First-principles data

Ge_2O≡Ge• dangling bond with added OH, near the GeO2/Ge(001) interface, 0.8 Å on the germanium side of interface no. 1 by HSE06 hybrid DFT (remark: one site in one model; the site was built around H, so may be tight; a lower structure may be missing; the passivant also bonds to other atoms; its depth differs with its charge; not checked against measurements) → passivation energy with atoms taken from or released to O2 and H2 molecules, EF at mid-gap of Ge (negative exothermic) -3.23 eV, energy of the passivation reaction consuming H2O and liberating 1/2 H2, for a Fermi level in the middle of the Ge gap (negative values exothermic) -0.61 eV
Si dangling bond (backed by three C) with added OH near the interface of Al2O3 on 4H-SiC(0001), 4H-SiC(0001) Si-face/Al2O3, interface no. 1, 0.9 Å on the semiconductor side by HISS (remark: one site in one model; the site was built around H, so may be tight; a lower structure may be missing; the passivant also bonds to other atoms; its depth differs with its charge; not checked against measurements) → passivation reaction energy (negative if exothermic) exchanging atoms with O2 molecules and H2 molecules (Fermi level at mid-gap of 4H-SiC) -4.73 eV, reaction energy for defect + H2O → passivated defect + 1/2 H2 (negative if exothermic), Fermi level at midgap of 4H-SiC -1.97 eV